Computed values

We ran DFT-HSE06 on As2 Cd1 (I4122, tetragonal) and found that its computed minimum direct band gap is 1.49 eV and its computed band gap including spin-orbit coupling is 0.92 eV. When As2 Cd1 (I4122) is measured, the band gap is 1.0 eV (approximate value, crystalline).
We ran DFT-HSE06 on O5 Sc2 Zn2 (R3m, rhombohedral) and found that its computed minimum direct band gap is 4.29 eV.
When Te3 Tl2 Zr1 (P21/m, monoclinic) is calculated with DFT-HSE06, the computed minimum direct band gap is 0.50 eV and the computed band gap including spin-orbit coupling is 0.31 eV.
When S4 Si1 Tl4 (Cc, monoclinic) is calculated with DFT-HSE06, the computed minimum direct band gap is 2.83 eV.
When Ga2 O4 Zn1 (Imma, orthorhombic) is calculated with DFT-HSE06, the computed minimum direct band gap is 3.38 eV, the ρ is 6.21 g/cm3 and the decomposition energy ΔEd (compound minus competing phases) is 62 meV per atom. Experimentally, Ga2 O4 Zn1 (Fd-3m) has a density of 6.1544 g/cm³.
When As2 In1 O8 Y1 (I-4m2, tetragonal) is calculated with B3LYP, the computed minimum direct band gap is 4.51 eV, the computed band gap including spin-orbit coupling is 4.51 eV, the ρ is 5.14 g/cm3 and the decomposition energy ΔEd (compound minus competing phases) is 42 meV per atom.
We ran r2SCAN+U on Fe13 Mn17 O40 (P-1, triclinic) and found that its computed minimum direct band gap is 0.79 eV.
When Hg2SiO4 (Fddd) is calculated with DFT-HSE06, the computed minimum direct band gap is 2.96 eV.
When Mg1 O3 Zr1 (R-3, rhombohedral) is calculated with DFT-HSE06, the computed minimum direct band gap is 6.25 eV and the computed band gap including spin-orbit coupling is 6.23 eV.
When LaPtO3 (Pbcm) is calculated with DFT-HSE06, the computed minimum direct band gap is 1.05 eV.
When Cd1 Mg5 S6 (C2/m, monoclinic) is calculated with DFT-r2SCAN, the computed minimum direct band gap is 2.67 eV.
When Ba2 Bi2 O5 (P21/c, monoclinic) is calculated with DFT-HSE06, the computed minimum direct band gap is 3.10 eV, the ρ is 7.46 g/cm3 and the decomposition energy ΔEd (compound minus competing phases) is 28 meV per atom.